Simulation summary

r²SCAN+rVV10 gives Sn₂Sb₂Te₅ in #164 a Sn–Te nearest-neighbor distance of 2.96 Å and a Sb–Te nearest-neighbor distance of 3.02 Å.
DFT (r2SCAN) predicts that LaCu₂InSn in #129 has a PDOS(E_F) of tin 5p orbitals per eV per atom of Sn of 0.37.
r²SCAN+rVV10 gives Gd₅CuBi₃ in #193 a D(E_F) of 0.36 per eV per atom.
DFT (r2SCAN) predicts that Mg2CoRuP2 in Ibam has a zz component of the P electric-field-gradient tensor in its principal axis system of -3.11 ×10²¹ V/m² and an EFG asymmetry (P) of 0.09.